Simulation summary

Calculations on gaseous PH2(NiPr2) (name: (diisopropylamino)phosphine) with G0W0@ωB97X-D3(BJ)//ωB97X-D3(BJ) yield an IE of occupied level 13, numbered from the top with degenerate levels merged of 16.5 eV, an IE of occupied level 14, numbered from the top with degenerate levels merged of 17.7 eV and an IE of occupied level 15, numbered from the top with degenerate levels merged of 19.9 eV.
With r2SCAN+rVV10, we obtain for the reaction AsH2C(CH3)3(g) + Cl* → AsHC(CH3)3* + HCl(g) (exchange with a surface group; the molecule's H atom bonds to the surface group's Cl atom, and the rest of the molecule stays on the surface) at a surface In atom on otherwise clean InAs(110) (a neighbouring As bears H, 1.57 nm² cell) (remark: not checked against measurements) a ΔE_ads before reaction (negative if bound) of -1.09 eV and an energy change on going from the separated reactants to the separated products of 0.72 eV.
Calculations on an O atom (bonded to 4 In at 2.14 to 2.24 Å) in a-In2O3 (quenched structure 7, no defects) with LAK on r2SCAN geometries (remark: such values missed their lab check; a learned potential made the glass; the sign means little, as η is near 1) yield a ¹⁷O QCC (C_Q) of -1.49 MHz.
With DFT-r2SCAN, we obtain for a free-standing 1.12 nm thick (110) film of W [Im-3m] (5 atomic layers, with 7 O atoms/nm² adsorbed in an ordered layer on the top face, 300 K, current along [001]) (remark: not checked against measurements) a width-normalized ballistic conductance of 11.0 G₀/nm, a Sharvin conductance per unit area of 0.760 ×10¹⁵ S/m², a specific ballistic conductance (G/A) divided by its bulk value of 0.869, a fraction of bulk conductivity at the same constant scattering time of 0.599 and a ballistic conductance ratio G/G_clean (same crystallographic direction) of 0.624.
With r2SCAN on HSE06 geometries, we obtain for a S–vacancy defect pair (S_N–Va_N) in GaN (charge +1, spin 1/2, about C1 symmetry, nucleus: Ga with 3 N at 1.95 to 1.96 Å and 1 Ga at 2.62 Å, 3.27 Å from the atom with the most spin) (remark: the isotropic part lacks core polarization; in a test radical the isotropic part was over 25% off the all-electron value) a ⁶⁹Ga isotropic hyperfine coupling of 407 MHz and a dipolar hyperfine coupling T(⁶⁹Ga) (A∥ = A_iso + 2T) of 27.8 MHz.
Calculations on a Ga atom (neighbours O at 1.87, 1.88, 1.92, 1.97 and 2.06 Å; nearest metal Ga at 2.87 Å; 2.35 Å from the defect) at interstitial H (charge +1; as a hydroxyl; nearest metals Ga at 2.3 Å, Ga at 2.4 Å, In at 2.8 Å, Ga at 3.0 Å and Ga at 3.0 Å) in amorphous ternary oxide containing indium and gallium in a mole ratio of 1 to 2 with DFT-r2SCAN (remark: not checked against measurements; a learned potential made the glass; without the cell's charged background, about 0.2 eV higher per unit of positive charge; with the core hole its sign may differ) yield an initial-state Ga 1s binding energy relative to the average for gallium in the defect-free film of 0.33 eV and a Ga 1s BE shift (initial state only, same atom, defective minus pristine) of 0.46 eV.
With r2SCAN+rVV10, we obtain for the band of the Al-F stretch of F bonded to two Al (mixed with the symmetric Al-F stretch of F bonded to two Al; motion of the slab's own bonds; 20 modes per cell) on fluorinated α-Al2O3(0001), with 15.3 bridging F per nm² (1.4 nm² per periodic cell) (remark: not checked against measurements) a surface-normal component of the infrared intensity per cell of 0.0 km/mol.
Calculations on the reaction IrO(Cp)* → Ir(Cp)* + O* on Ir(211) with harmonic transition-state theory on r2SCAN+rVV10//rev-vdW-DF2 (remark: the same calculation in rev-vdW-DF2 missed its lab check on barriers; an adsorbate's ring lies on the surface, and has nearly left its metal) yield a decadic logarithm of the forward rate coefficient in s⁻¹ at 200 °C of 8.7, a decadic logarithm of the forward rate coefficient in s⁻¹ at 300 °C of 9.4 and a decadic logarithm of the forward rate coefficient in s⁻¹ at 400 °C of 9.9.
With binary-encounter-Bethe (BEB) theory on Hartree-Fock orbitals with an ωB97M-V threshold, we obtain for gaseous Rh(CO)2(NO) (name: dicarbonyl(nitrosyl)rhodium) (remark: not checked against measurements) a total ionization cross section at an incident electron energy of 10 eV of 0.234 Å² and a total ionization cross section at an incident electron energy of 12 eV of 0.801 Å².
With DFT-r2SCAN, we obtain for Cd interstitial migration in AlTi2N [No. 194] a magnetic moment of Cd in the lowest-energy state of 0 μB, a relaxation volume in the lowest-energy state of 17.2 Å3, a nearest cadmium-titanium separation in the lowest-energy state of 2.84 Å and a nearest cadmium-aluminum separation in the lowest-energy state of 2.93 Å.
With rev-vdW-DF2, we obtain for H2* → 2 H* on Cl-precovered Mo(321) (7.2 Cl/nm²) (slab cell with a surface area of 1.11 nm²) (remark: not checked against measurements) a reaction energy for separately adsorbed reactants and products of -0.98 eV.
With DFT-r2SCAN, we obtain for a free-standing (001) slab, 4.1 nm thick, of TaAs [No. 109] (asymmetric slab of 28 atomic layers, Ta-terminated top surface, T = 300 K, transport along the higher-conductance in-plane <100> direction, projected onto atomic spheres) (remark: the relaxation wasn't fully converged; magnetic here, unlike the bulk, perhaps spuriously; its moments are unsure) a fraction of the ballistic conductance carried by layer 1 from the top (Ta) of 18.6 %, a fraction of the ballistic conductance carried by layer 2 from the top (As) of 2.0 %, a fraction of the ballistic conductance carried by layer 3 from the top (Ta) of 11.1 %, a fraction of the ballistic conductance carried by layer 4 from the top (As) of 1.2 %, a fraction of the ballistic conductance carried by layer 5 from the top (Ta) of 8.2 % and a fraction of the ballistic conductance carried by layer 6 from the top (As) of 0.8 %.
Calculations on interstitial oxygen near the interface between amorphous Al2O3 and the underlying amorphous SiO2 (4.7 Å inside amorphous Al2O3 from interface 1, 2×Al + 1×O bonding in charge state +1, 3×Al in charge state -2, Fermi level at VBM(a-Al2O3), μ referenced to gas-phase O2) with DFT-r2SCAN (remark: one site in one model; includes a wider rearrangement of the stack; not checked against measurements) yield a defect formation energy E_f for q = 0 of 0.38 eV.
With HSE06 ΔSCF on r2SCAN+rVV10 geometries, we obtain for a C atom (in C12H31GaN3; bonded to 3 H and C; C-C 1.51 Å) of reacted Ga(NEt2)3 (turned into C12H31GaN3 (with H from the slab, on O)) on SiO2(101) (α-cristobalite, single SiOH: 4.9 nm⁻²) (adsorption density 0.61 nm⁻²) (remark: not checked against measurements; other products may be lower) a core-level C 1s binding-energy shift (relative to C bonded to 3 H and C in gaseous Ga(NEt2)3) of 1.06 eV.
Calculations on PbTe(111) [No. 225] (18.9 Å slab model cleaved along a stepped path, 4.62 Å by 8.00 Å cell, Te atom 1.46 Å deeper than the atom nearest the vacuum) with DFT-r2SCAN (remark: may depend on the slab's thickness) yield a QTAIM atomic charge of -0.68 e and a minimum Te-Pb distance of 2.956 Å.
With PBEsol on HSE06 geometries, we obtain for Re on Si's site in 4H-SiC [P63mc] (4H polytype, charge 0, spin 1/2, on the hexagonal site of Si, about Cs symmetry, nucleus: Si with 4 C at 1.88 to 1.89 Å, 3.13 Å from the atom with the most spin) (remark: a mean over unlike nuclei or directions) a Voronoi spin population of the atom of 0.019 electrons.
Calculations on Sr-doped polar orthorhombic ZrO2 (Pca2₁) with Sr on 6.25% of cation sites and charge-compensating vacancies on 3.12% of O sites (film orientation (001), -2% biaxial strain, single quasi-random Zr30Sr2O62 supercell, lowest unconstrained path located for switching 32 formula units) with DFT-r2SCAN (remark: not checked against measurements; the path passes a structure below both polar states) yield a ferroelectric switching energy barrier of 11.3 meV per formula unit.
Calculations on an O atom (bonded to 2 In, 1 Ga and 1 Zn; 2.97 Å from the defect) at an O vacancy (charge 0; the missing O was bonded to 1 In, 1 Ga and 2 Zn; nearest metals Zn at 1.8 Å, In at 1.9 Å, Zn at 1.9 Å, Ga at 2.5 Å and Zn at 3.4 Å) in amorphous oxide with a metal composition of In:Ga:Zn = 1:1:2 with LAK on r2SCAN geometries (remark: such values missed their lab check; a learned potential made the glass) yield a ¹⁷O QCC (C_Q) of 3.33 MHz.
With LC-ωPBE-D3(BJ)/SMD//B3LYP-D4, we obtain for the aqueous conversion of H3PO4 and Al(OH)2(NH2)(H2O) into NH3 and P(O)(OH)2(OAl(OH)2(H2O)) (un-ionized molecules at 1 M in pure water, without explicit solvation) (remark: checked against only a few measurements) a Gibbs free energy of reaction at 25 °C of -10.0 kJ mol⁻¹.
With DFT-r2SCAN, we obtain for a single O vacancy near where Al2O3 meets the Ga-terminated (001) face of GaAs (0.1 Å into the amorphous Al2O3 from interface 1, the upper cation-terminated (001) face of GaAs against Al2O3) (remark: one site in one model; a metastable level in HSE06; includes a wider rearrangement of the stack; the same calculation in HSE06 missed its lab check) an Et − Ev (+1/0), GaAs of 0.85 eV.
With LAK on r2SCAN geometries, we obtain for an In atom (neighbours O at 2.05, 2.09 and 2.14 Å; nearest metal Zn at 3.14 Å; 1.86 Å from the defect) with the most spin in its sphere at an O vacancy with one H 4.2 Å away (charge 0; as H on metal; the missing O was bonded to 1 In and 2 Ga; the metals nearest to the vacant site are In at 1.9 Å, Zn at 2.0 Å, In at 2.4 Å, In at 2.5 Å and Ga at 3.4 Å) in amorphous oxide with a metal composition of In:Ga:Zn = 4:1:1 (remark: not checked against measurements; a learned potential made the glass; the structure isn't a minimum in HSE06; the isotropic part lacks core polarization; this form is never the stable one in HSE06) an A_iso(¹¹⁵In) of 3576 MHz, a principal ¹¹⁵In hyperfine coupling constant of least magnitude of 3473 MHz, a ¹¹⁵In A-tensor principal value (middle by absolute value) of 3480 MHz and a ¹¹⁵In HFCC (largest-magnitude principal component) of 3775 MHz.
Calculations on a Si dangling bond (backed by three Si, a centre of the Pb family) with added OH near the interface of SiO2 on strained Si0.75Ge0.25(110), lattice-matched in-plane to Si (at a depth of 0.8 Å in the Si0.75Ge0.25 from interface 2) with DFT-r2SCAN (remark: one site in one model; shallow levels aren't counted; a lower structure may be missing) yield an equilibrium defect charge state across the full band gap of Si0.75Ge0.25 of 0.00 e.
Calculations on Ti-site P in amorphous TiSi (averaged over the different sites) with RPBE on r2SCAN geometries (remark: not checked against measurements; a learned potential made the glass; some hops don't start from their lowest state; some hops differ from the host atom's; sites were chosen for an easy hop of the host's atom) yield an Eb(solute–V_Ti), neighbouring pair, positive for attraction of -0.35 eV.
With PBEsol ΔSCF on HSE06 geometries, we obtain for a Zn atom (bonded to 4 O at 1.90 to 2.05 Å; 3.6 Å from the defect's centre; 1.2 Å into the amorphous HfO2 from the interface) at an O vacancy (charge 0; 2.4 Å into the amorphous InGaZnO4 from the interface) in a stack of amorphous InGaZnO4 capped with amorphous HfO2 (remark: atoms' shifts narrowly missed their lab check; one small model of the interface; includes a wider rearrangement of the stack; atoms move off their sites; the band offset between the layers probably has the wrong sign) a Zn 2p BE shift (reference: mean peak position inside the amorphous InGaZnO4, defect absent) of -0.18 eV, an initial-state contribution to the Zn 2p core-level shift relative to the mean line position inside defect-free amorphous InGaZnO4 of -0.07 eV and a Zn 2p CLS, screening part (ref. mean line inside defect-free a-InGaZnO4) of -0.11 eV.